Calculated properties

PBEsol with a finer k-mesh on r2SCAN+rVV10 geometries predicts that the Pt(111)/w-AlN(0001)/Pt(111) capacitor in short circuit (8 cation planes thick, fcc Pt strained to fit the film, single domain, with 1/3 O added for each outermost cation at its top interface, polarized toward the top interface) (remark: the same calculation in HSE06 missed its lab check; an electrode reconstructed; an interface reacted) has an electron barrier height for polarization directed away from the interface of 2.94 eV, an electron injection barrier at the electrode to which the polarization points of 1.74 eV, a hole injection barrier at the electrode from which the polarization points away of 1.24 eV and a p-type Schottky barrier with polarisation pointing towards the interface of 2.44 eV.
LDA on r2SCAN+rVV10 geometries gives a shorted capacitor of polar (Pca21) Hf0.5Zr0.5O2 (111) between Rh(111) electrodes (6 cation planes thick, ordered alloy, fcc Rh strained to fit the film, abrupt single-domain model, polarization counted from cubic fluorite, with 1/2 O removed and 1/2 N added for each outermost cation at its top interface, polarized toward the top interface) (remark: the same calculation in HSE06 missed its lab check) an electron barrier height for polarization directed away from the interface of 1.69 eV, an electron injection barrier at the electrode to which the polarization points of 1.45 eV, a hole injection barrier at the electrode from which the polarization points away of 2.29 eV and a p-type Schottky barrier with polarisation pointing towards the interface of 2.53 eV.
HSE06 band edges on the r2SCAN+rVV10 line-up predicts that a metal-ferroelectric-metal stack of (001)-oriented P4mm BaTiO<sub>3</sub> and V(001) electrodes at zero bias (17 cation planes thick, ending in BaO, bcc V strained to fit the film, started as one domain, polarity named as it started) (remark: this method missed its lab check; the electrode is strained by up to 5.9%; the film split into two opposed domains, so its polarization and field are only means; carriers spilled into the film in r2SCAN+rVV10, so barriers and fields reflect a pinned band edge, not the interface; rough, as the potential in the film isn't linear) has an electron barrier height for polarization directed away from the interface of -0.04 eV, an electron injection barrier at the electrode to which the polarization points of -0.06 eV, a hole injection barrier at the electrode from which the polarization points away of 3.30 eV and a p-type Schottky barrier with polarisation pointing towards the interface of 3.32 eV.
RPBE on r2SCAN+rVV10 geometries predicts that a shorted capacitor of wurtzite Al0.67Sc0.33N (0001) between W(110) electrodes (10 cation planes thick, ordered alloy with zigzag chains of the rarer cation, bcc W strained to fit the film, abrupt single-domain model) (remark: the same calculation in HSE06 missed its lab check) has an electron barrier height for polarization directed away from the interface of 0.83 eV, an electron injection barrier at the electrode to which the polarization points of 1.33 eV, a hole injection barrier at the electrode from which the polarization points away of 2.16 eV and a p-type Schottky barrier with polarisation pointing towards the interface of 1.66 eV.
HSE06 band edges on the r2SCAN+rVV10 line-up predicts that ferroelectric orthorhombic (Pca2_1) Hf<sub>0.5</sub>Zr<sub>0.5</sub>O<sub>2</sub>(001) sandwiched between RuAl(110) electrodes under short-circuit conditions (8 cation planes thick, ordered alloy, CsCl-type RuAl strained to fit the film, abrupt single-domain model, polarization counted from cubic fluorite, with 1/2 O removed and 1/2 F added for each outermost cation at its top interface, polarized away from the top interface) (remark: this method missed its lab check) has an electron barrier height for polarization directed away from the interface of 1.95 eV, an electron injection barrier at the electrode to which the polarization points of 2.11 eV, a hole injection barrier at the electrode from which the polarization points away of 3.82 eV and a p-type Schottky barrier with polarisation pointing towards the interface of 3.66 eV.
RPBE on r2SCAN+rVV10 geometries gives a metal-ferroelectric-metal stack of (001)-oriented P4mm PbTiO<sub>3</sub> and Cu(001) electrodes at zero bias (16 cation planes thick, ending in TiO2 below and PbO above, fcc Cu strained to fit the film, abrupt single-domain model, polarized toward the top interface) (remark: the same calculation in HSE06 missed its lab check; the electrode is strained by up to 8.7%; a band edge is near the Fermi level in r2SCAN+rVV10, so carriers may spill into the film) an electron barrier height for polarization directed away from the interface of 0.86 eV, an electron injection barrier at the electrode to which the polarization points of 0.15 eV, a hole injection barrier at the electrode from which the polarization points away of 0.90 eV and a p-type Schottky barrier with polarisation pointing towards the interface of 1.61 eV.
r2SCAN+rVV10 gives a short-circuited Ru(0001)/wurtzite AlN(0001)/Ru(0001) capacitor (8 cation planes thick, hcp Ru strained to fit the film, abrupt single-domain model, with 2/3 N added for each outermost cation at its top interface, polarized toward the top interface) (remark: the same calculation in HSE06 missed its lab check) an electron barrier height for polarization directed away from the interface of 3.11 eV, an electron injection barrier at the electrode to which the polarization points of 3.01 eV, a hole injection barrier at the electrode from which the polarization points away of 1.82 eV and a p-type Schottky barrier with polarisation pointing towards the interface of 1.92 eV.
PBEsol with a finer k-mesh on r2SCAN+rVV10 geometries gives a short-circuited W(110)/Hf<sub>0.5</sub>Zr<sub>0.5</sub>O<sub>2</sub>(001)/W(110) capacitor with a polar Pca2_1 film (8 cation planes thick, ordered alloy, bcc W strained to fit the film, abrupt single-domain model, polarization counted from cubic fluorite, with Nb in place of the metal of the electrode's first plane at its top interface, polarized toward the top interface) (remark: the same calculation in HSE06 missed its lab check) an electron barrier height for polarization directed away from the interface of 1.23 eV, an electron injection barrier at the electrode to which the polarization points of 1.01 eV, a hole injection barrier at the electrode from which the polarization points away of 2.82 eV and a p-type Schottky barrier with polarisation pointing towards the interface of 3.04 eV.
PBEsol on r2SCAN+rVV10 geometries gives a shorted capacitor of tetragonal (P4mm) BaTiO<sub>3</sub> (001) on SrO-ended SrRuO<sub>3</sub>(001) and under Au(001) (17 cation planes thick, ending in TiO2, cubic perovskite SrRuO3 and fcc Au strained to fit the film, abrupt single-domain model, polarized away from the top interface) (remark: the same calculation in HSE06 missed its lab check; sensitive to the k-mesh; a band edge is near the Fermi level in r2SCAN+rVV10, so carriers may spill into the film) an electron barrier height for polarization directed away from the interface of 0.09 eV, an electron injection barrier at the electrode to which the polarization points of 0.00 eV, a hole injection barrier at the electrode from which the polarization points away of 1.74 eV and a p-type Schottky barrier with polarisation pointing towards the interface of 1.83 eV.
RPBE on r2SCAN+rVV10 geometries gives a shorted capacitor of tetragonal (P4mm) PbZr0.5Ti0.5O3 (001) between V(001) electrodes (16 cation planes thick, ending in (Zr,Ti)O2 below and PbO above, ordered alloy, bcc V strained to fit the film, single domain, polarized away from the top interface) (remark: the same calculation in HSE06 missed its lab check; the electrode is strained by up to 5.3%; an interface reacted; carriers spilled into the film in r2SCAN+rVV10, so barriers and fields reflect a pinned band edge, not the interface) an electron barrier height for polarization directed away from the interface of 1.05 eV, an electron injection barrier at the electrode to which the polarization points of -0.32 eV, a hole injection barrier at the electrode from which the polarization points away of 1.46 eV and a p-type Schottky barrier with polarisation pointing towards the interface of 2.83 eV.
TASK on r2SCAN+rVV10 geometries gives a short-circuited Hf(0001)/wurtzite Al<sub>0.75</sub>Y<sub>0.25</sub>N(0001)/Hf(0001) capacitor (8 cation planes thick, ordered alloy with zigzag chains of the rarer cation, hcp Hf strained to fit the film, single domain) (remark: the same calculation in HSE06 missed its lab check; the electrode is strained by up to 5.0%; an interface reacted) an electron barrier height for polarization directed away from the interface of 1.04 eV, an electron injection barrier at the electrode to which the polarization points of 1.57 eV, a hole injection barrier at the electrode from which the polarization points away of 3.27 eV and a p-type Schottky barrier with polarisation pointing towards the interface of 2.74 eV.
HSE06 band edges on the r2SCAN+rVV10 line-up gives (001)-oriented polar orthorhombic Hf<sub>0.5</sub>Zr<sub>0.5</sub>O<sub>2</sub> (space group Pca2_1) between short-circuited titanium-terminated TiN(111) electrodes (8 cation planes thick, ordered alloy, rock-salt TiN strained to fit the film, abrupt single-domain model, polarization counted from cubic fluorite, with Ru in place of the metal of the electrode's first plane at its top interface, polarized away from the top interface) (remark: this method missed its lab check; the film became distorted at an interface) an electron barrier height for polarization directed away from the interface of 1.76 eV, an electron injection barrier at the electrode to which the polarization points of 0.79 eV, a hole injection barrier at the electrode from which the polarization points away of 3.96 eV and a p-type Schottky barrier with polarisation pointing towards the interface of 4.94 eV.
r2SCAN+rVV10 predicts that a metal-ferroelectric-metal stack of (001)-oriented P4mm BaTiO<sub>3</sub> and Pt(001) electrodes at zero bias (17 cation planes thick, ending in TiO2, fcc Pt strained to fit the film, abrupt single-domain model, with Sn in place of all the outermost cations at its top interface, polarized toward the top interface) (remark: the same calculation in HSE06 missed its lab check) has an electron barrier height for polarization directed away from the interface of 0.50 eV, an electron injection barrier at the electrode to which the polarization points of 1.64 eV, a hole injection barrier at the electrode from which the polarization points away of 1.75 eV and a p-type Schottky barrier with polarisation pointing towards the interface of 0.61 eV.
r2SCAN+rVV10 predicts that a short-circuited IrAl(001)/Zn<sub>0.67</sub>Mg<sub>0.33</sub>O(0001)/IrAl(001) capacitor with a wurtzite film and Al-terminated electrodes (8 cation planes thick, ordered alloy with zigzag chains of the rarer cation, CsCl-type IrAl strained to fit the film, single domain) (remark: the same calculation in HSE06 missed its lab check; the electrode is strained by up to 6.2%; an interface reacted; a band edge is near the Fermi level in r2SCAN+rVV10, so carriers may spill into the film) has an electron barrier height for polarization directed away from the interface of -0.83 eV, an electron injection barrier at the electrode to which the polarization points of -0.17 eV, a hole injection barrier at the electrode from which the polarization points away of 2.96 eV and a p-type Schottky barrier with polarisation pointing towards the interface of 2.29 eV.
TASK on r2SCAN+rVV10 geometries predicts that a short-circuited W(110)/HfO<sub>2</sub>(001)/W(110) capacitor with a polar Pca2_1 film (8 cation planes thick, bcc W strained to fit the film, abrupt single-domain model, polarization counted from cubic fluorite, with 1 O added for each outermost cation at its top interface, polarized toward the top interface) (remark: the same calculation in HSE06 missed its lab check) has an electron barrier height for polarization directed away from the interface of 2.22 eV, an electron injection barrier at the electrode to which the polarization points of 2.25 eV, a hole injection barrier at the electrode from which the polarization points away of 3.59 eV and a p-type Schottky barrier with polarisation pointing towards the interface of 3.56 eV.
TASK on r2SCAN+rVV10 geometries predicts that a short-circuited TiN(111)/Al<sub>0.67</sub>Sc<sub>0.33</sub>N(0001)/TiN(111) capacitor with a wurtzite film and Ti-terminated electrodes (8 cation planes thick, ordered alloy with zigzag chains of the rarer cation, rock-salt TiN strained to fit the film, single domain, with Si in place of all the outermost cations at its top interface, polarized toward the top interface) (remark: the same calculation in HSE06 missed its lab check; the electrode is strained by up to 5.6%) has an electron barrier height for polarization directed away from the interface of 0.90 eV, an electron injection barrier at the electrode to which the polarization points of 2.35 eV, a hole injection barrier at the electrode from which the polarization points away of 3.06 eV and a p-type Schottky barrier with polarisation pointing towards the interface of 1.61 eV.
PBEsol on r2SCAN+rVV10 geometries predicts that a short-circuited Mo(110)/Hf<sub>0.5</sub>Zr<sub>0.5</sub>O<sub>2</sub>(001)/Mo(110) capacitor with a polar Pca2_1 film (8 cation planes thick, ordered alloy, bcc Mo strained to fit the film, abrupt single-domain model, polarization counted from cubic fluorite, with Ti in place of the metal of the electrode's first plane at its top interface, polarized toward the top interface) (remark: the same calculation in HSE06 missed its lab check; a band edge is near the Fermi level in r2SCAN+rVV10, so carriers may spill into the film; electrons in the film probably pin an interface's barrier) has an electron barrier height for polarization directed away from the interface of 1.23 eV, an electron injection barrier at the electrode to which the polarization points of 0.26 eV, a hole injection barrier at the electrode from which the polarization points away of 2.78 eV and a p-type Schottky barrier with polarisation pointing towards the interface of 3.75 eV.
RPBE on r2SCAN+rVV10 geometries predicts that a short-circuited Cr(110)/Hf<sub>0.5</sub>Zr<sub>0.5</sub>O<sub>2</sub>(001)/Cr(110) capacitor with a polar Pca2_1 film (8 cation planes thick, ordered alloy, bcc Cr strained to fit the film, abrupt single-domain model, polarization counted from cubic fluorite) (remark: the same calculation in HSE06 missed its lab check; the electrode is strained by up to 5.4%) has an electron barrier height for polarization directed away from the interface of 1.46 eV, an electron injection barrier at the electrode to which the polarization points of 1.76 eV, a hole injection barrier at the electrode from which the polarization points away of 2.70 eV and a p-type Schottky barrier with polarisation pointing towards the interface of 2.41 eV.
PBEsol on r2SCAN+rVV10 geometries predicts that a shorted capacitor of wurtzite ZnO (0001) between C-ended TiC(111) electrodes (8 cation planes thick, rock-salt TiC strained to fit the film, abrupt single-domain model) (remark: the same calculation in HSE06 missed its lab check; the electrode is strained by up to 5.7%; an electrode reconstructed; sensitive to the k-mesh; a band edge is near the Fermi level in r2SCAN+rVV10, so carriers may spill into the film) has an electron barrier height for polarization directed away from the interface of -1.32 eV, an electron injection barrier at the electrode to which the polarization points of -0.52 eV, a hole injection barrier at the electrode from which the polarization points away of 2.03 eV and a p-type Schottky barrier with polarisation pointing towards the interface of 1.23 eV.
HSE06 band edges on the r2SCAN+rVV10 line-up predicts that a short-circuited W(110)/ZrO<sub>2</sub>(001)/W(110) capacitor with a polar Pca2_1 film (8 cation planes thick, bcc W strained to fit the film, abrupt single-domain model, polarization counted from cubic fluorite, with 1/2 F added for each outermost cation at its top interface, polarized toward the top interface) (remark: this method missed its lab check) has an electron barrier height for polarization directed away from the interface of 1.99 eV, an electron injection barrier at the electrode to which the polarization points of 2.15 eV, a hole injection barrier at the electrode from which the polarization points away of 3.56 eV and a p-type Schottky barrier with polarisation pointing towards the interface of 3.40 eV.
LDA on r2SCAN+rVV10 geometries gives a short-circuited RuAl/KNbO<sub>3</sub>/RuAl (001) heterostructure with Ru-terminated RuAl and with KNbO<sub>3</sub> in the tetragonal P4mm phase (16 cation planes thick, ending in NbO2 below and KO above, CsCl-type RuAl strained to fit the film, abrupt single-domain model, polarized away from the top interface) (remark: the same calculation in HSE06 missed its lab check; the electrode is strained by up to 5.8%; sensitive to the k-mesh; carriers spilled into the film in r2SCAN+rVV10, so barriers and fields reflect a pinned band edge, not the interface) an electron barrier height for polarization directed away from the interface of 0.05 eV, an electron injection barrier at the electrode to which the polarization points of -0.40 eV, a hole injection barrier at the electrode from which the polarization points away of 1.47 eV and a p-type Schottky barrier with polarisation pointing towards the interface of 1.93 eV.
PBEsol with a finer k-mesh on r2SCAN+rVV10 geometries gives a short-circuited metal-insulator-metal stack of Rh(110), tetragonal P42/nmc HfO<sub>2</sub>(100) and Rh(110) (8 cation planes thick, clamped to the polar phase's lattice, pseudocubic indices, fourfold axis in the plane along the polar phase's long axis, fcc Rh strained to fit the film, abrupt single-domain model) (remark: the same calculation in HSE06 missed its lab check) a mean of the top- and bottom-electrode barrier heights for electrons of 1.93 eV and a hole barrier height averaged over both interfaces of 2.65 eV.
TASK on r2SCAN+rVV10 geometries gives a short-circuited RhAl/PbZr<sub>0.5</sub>Ti<sub>0.5</sub>O<sub>3</sub>/RhAl (001) heterostructure with Rh-terminated RhAl and with PbZr<sub>0.5</sub>Ti<sub>0.5</sub>O<sub>3</sub> in the tetragonal P4mm phase (16 cation planes thick, ending in (Zr,Ti)O2 below and PbO above, ordered alloy, CsCl-type RhAl strained to fit the film, abrupt single-domain model, polarized toward the top interface) (remark: the same calculation in HSE06 missed its lab check; the electrode is strained by up to 5.2%) an electron barrier height for polarization directed away from the interface of 1.81 eV, an electron injection barrier at the electrode to which the polarization points of 1.25 eV, a hole injection barrier at the electrode from which the polarization points away of 1.61 eV and a p-type Schottky barrier with polarisation pointing towards the interface of 2.17 eV.
r2SCAN+rVV10 predicts that the Cr(001)/w-AlN(0001)/Cr(001) capacitor in short circuit (8 cation planes thick, bcc Cr strained to fit the film, abrupt single-domain model) (remark: the same calculation in HSE06 missed its lab check; sensitive to spin) has an electron barrier height for polarization directed away from the interface of 2.35 eV, an electron injection barrier at the electrode to which the polarization points of 2.36 eV, a hole injection barrier at the electrode from which the polarization points away of 2.58 eV and a p-type Schottky barrier with polarisation pointing towards the interface of 2.57 eV.